DFT results

Formula, Symmetry, Case, Functional, Remark, Work function [eV]
Zr5CN4, I4/mmm, "(110) surface, 4.6 Å film", DFT (PBE), -, 2.51
BiSb3O4Br4, -, "Pb substituting for Sb (site 2 of 2) in a sheet, 1-in-6 replacement", DFT (r2SCAN), doubtful, 6.82
PdSeS, P21/c, "(001) surface, 5.6 Å film", DFT (PBE), -, 4.88
NbWS3Se, "Cm, monoclinic", "free-standing 2D crystal, 2-layer", DFT (LDA), doubtful, 5.92
TaCo3, "R-3m, rhombohedral", "(0001)-oriented surface, film thickness 4.1 Å", DFT (PBEsol), -, 5.03
C14 Laves phase TaCo2, -, "(10-10)-oriented surface, film thickness 4.1 Å", DFT (PBE), -, 4.12
FeCo2NiB2, Fmm2, "(110) surface, 7.2 Å film", DFT (PBEsol), -, 4.71
W2MoGe3Si3, Cm, "(010) surface, 9.3 Å film", DFT (PBE), -, 4.39